Computed values

We ran Boltzmann equation in the hybrid HSE06 on Ni(ClO3)2 in P21 (temperature: 300) and found that its average phonon linewidth-to-frequency ratio at 300 K from the Boltzmann transport equation with HSE06 is 7.90 % and its ratio of coherences' conductivity κ<sub>C</sub> to total lattice thermal conductivity at 300 K (Boltzmann equation, HSE06) is 47.00 %.
We ran Boltzmann equation in the hybrid HSE06 on monoclinic IrFeSb₅Te in C2/m (temperature: 300, grain: 50) and found that its average phonon linewidth-to-frequency ratio at 300 K from the Boltzmann transport equation with HSE06 is 0.30 % and its ratio of coherences' conductivity κ<sub>C</sub> to total lattice thermal conductivity at 300 K (Boltzmann equation, HSE06) is 0.58 %.
We ran Boltzmann equation in the hybrid HSE06 on CsCuTe2SeS in P212121 (temperature: 300) and found that its average phonon linewidth-to-frequency ratio at 300 K from the Boltzmann transport equation with HSE06 is 8.11 %.
We ran Boltzmann equation in the hybrid HSE06 on VMg<sub>2</sub>O<sub>3</sub> in Immm (temperature: 300, grain: 20) and found that its average phonon linewidth-to-frequency ratio at 300 K from the Boltzmann transport equation with HSE06 is 0.70 % and its ratio of coherences' conductivity κ<sub>C</sub> to total lattice thermal conductivity at 300 K (Boltzmann equation, HSE06) is 0.88 %.
When VCuK<sub>2</sub>Se<sub>2</sub>S<sub>2</sub> in Fdd2 (temperature: 300) is calculated with Boltzmann equation in the hybrid HSE06, the average phonon linewidth-to-frequency ratio at 300 K from the Boltzmann transport equation with HSE06 is 9.84 %.
When VCa<sub>5</sub>O<sub>6</sub> in C2/m is calculated with Boltzmann equation in the hybrid HSE06, the average phonon linewidth-to-frequency ratio at 300 K from the Boltzmann transport equation with HSE06 is 1.46 %.
When FeMgF<sub>4</sub> in Cmmm (temperature: 300) is calculated with Boltzmann equation in the hybrid HSE06, the average phonon linewidth-to-frequency ratio at 300 K from the Boltzmann transport equation with HSE06 is 2.43 % and the ratio of coherences' conductivity κ<sub>C</sub> to total lattice thermal conductivity at 300 K (Boltzmann equation, HSE06) is 4.85 %.
When TlSe-type thallium indium ditelluride (temperature: 300) is calculated with Boltzmann equation in the hybrid HSE06, the average phonon linewidth-to-frequency ratio at 300 K from the Boltzmann transport equation with HSE06 is 17.24 %.
We ran Boltzmann equation in the hybrid HSE06 on Sn<sub>4</sub>Cu<sub>3</sub>SrO<sub>12</sub> in Im-3 and found that its average phonon linewidth-to-frequency ratio at 300 K from the Boltzmann transport equation with HSE06 is 1.09 %.
We ran Boltzmann equation in the hybrid HSE06+D3 on Mo<sub>2</sub>AsTe<sub>4</sub> in P-3m1 (temperature: 300) (remark: relaxed again to a volume 11% smaller than its try's) and found that its average phonon linewidth-to-frequency ratio at 300 K from the Boltzmann transport equation with HSE06 is 0.34 % and its ratio of coherences' conductivity κ<sub>C</sub> to total lattice thermal conductivity at 300 K (Boltzmann equation, HSE06) is 0.46 %.
We ran Boltzmann equation in the hybrid HSE06 on GdAlB<sub>2</sub>O<sub>6</sub> in Ibam (temperature: 300) and found that its average phonon linewidth-to-frequency ratio at 300 K from the Boltzmann transport equation with HSE06 is 1.76 % and its ratio of coherences' conductivity κ<sub>C</sub> to total lattice thermal conductivity at 300 K (Boltzmann equation, HSE06) is 7.11 %.
We ran Boltzmann equation in the hybrid HSE06 on K4ZnMnV4O14 in C2/m and found that its average phonon linewidth-to-frequency ratio at 300 K from the Boltzmann transport equation with HSE06 is 10.59 %.
We ran Boltzmann equation in the hybrid HSE06 on Al<sub>3</sub>FeO<sub>6</sub> in R3 (temperature: 300) and found that its average phonon linewidth-to-frequency ratio at 300 K from the Boltzmann transport equation with HSE06 is 1.06 % and its ratio of coherences' conductivity κ<sub>C</sub> to total lattice thermal conductivity at 300 K (Boltzmann equation, HSE06) is 2.66 %.
When Ta<sub>2</sub>Zr<sub>6</sub>O<sub>17</sub> in Ima2 (temperature: 300) is calculated with Boltzmann equation in the hybrid HSE06, the average phonon linewidth-to-frequency ratio at 300 K from the Boltzmann transport equation with HSE06 is 1.82 % and the ratio of coherences' conductivity κ<sub>C</sub> to total lattice thermal conductivity at 300 K (Boltzmann equation, HSE06) is 20.74 %.
We ran Boltzmann equation in the hybrid HSE06+D3 on Ge<sub>2</sub>SiAs in R-3m (temperature: 300) and found that its average phonon linewidth-to-frequency ratio at 300 K from the Boltzmann transport equation with HSE06 is 0.28 % and its ratio of coherences' conductivity κ<sub>C</sub> to total lattice thermal conductivity at 300 K (Boltzmann equation, HSE06) is 0.71 %.
When PtVO4 in Cmmm (temperature: 300) is calculated with Boltzmann equation in the hybrid HSE06, the average phonon linewidth-to-frequency ratio at 300 K from the Boltzmann transport equation with HSE06 is 1.01 % and the ratio of coherences' conductivity κ<sub>C</sub> to total lattice thermal conductivity at 300 K (Boltzmann equation, HSE06) is 0.61 %.
We ran Boltzmann equation in the hybrid HSE06 on Zr<sub>2</sub>HfO<sub>3</sub> in P-62m (temperature: 300) and found that its average phonon linewidth-to-frequency ratio at 300 K from the Boltzmann transport equation with HSE06 is 0.49 % and its ratio of coherences' conductivity κ<sub>C</sub> to total lattice thermal conductivity at 300 K (Boltzmann equation, HSE06) is 1.15 %.
We ran Boltzmann equation in the hybrid HSE06 on CrF2 in P21/c (temperature: 300) and found that its average phonon linewidth-to-frequency ratio at 300 K from the Boltzmann transport equation with HSE06 is 2.96 % and its ratio of coherences' conductivity κ<sub>C</sub> to total lattice thermal conductivity at 300 K (Boltzmann equation, HSE06) is 5.40 %.
When TaCuAgCsTe<sub>4</sub> in Ama2 is calculated with Boltzmann equation in the hybrid HSE06, the average phonon linewidth-to-frequency ratio at 300 K from the Boltzmann transport equation with HSE06 is 11.38 %.
When Ca2ZnSiTe in P63/mmc (temperature: 300) is calculated with Boltzmann equation in the hybrid HSE06, the average phonon linewidth-to-frequency ratio at 300 K from the Boltzmann transport equation with HSE06 is 1.35 % and the ratio of coherences' conductivity κ<sub>C</sub> to total lattice thermal conductivity at 300 K (Boltzmann equation, HSE06) is 3.30 %.
When Cs2WO3(SeO3) in Pnma (temperature: 300) is calculated with Boltzmann equation in the hybrid HSE06, the average phonon linewidth-to-frequency ratio at 300 K from the Boltzmann transport equation with HSE06 is 10.16 %.
We ran Boltzmann equation in the hybrid HSE06 on Pt<sub>2</sub>CdCuO<sub>6</sub> in Cmmm (temperature: 300) and found that its average phonon linewidth-to-frequency ratio at 300 K from the Boltzmann transport equation with HSE06 is 0.65 % and its ratio of coherences' conductivity κ<sub>C</sub> to total lattice thermal conductivity at 300 K (Boltzmann equation, HSE06) is 0.57 %.
When MgFeGeP<sub>3</sub>O<sub>12</sub> in R3c (temperature: 300) is calculated with Boltzmann equation in the hybrid HSE06, the average phonon linewidth-to-frequency ratio at 300 K from the Boltzmann transport equation with HSE06 is 2.64 % and the ratio of coherences' conductivity κ<sub>C</sub> to total lattice thermal conductivity at 300 K (Boltzmann equation, HSE06) is 20.60 %.
When V<sub>3</sub>NbO<sub>8</sub> in Cm (temperature: 300) is calculated with Boltzmann equation in the hybrid HSE06, the average phonon linewidth-to-frequency ratio at 300 K from the Boltzmann transport equation with HSE06 is 1.98 % and the ratio of coherences' conductivity κ<sub>C</sub> to total lattice thermal conductivity at 300 K (Boltzmann equation, HSE06) is 5.94 %.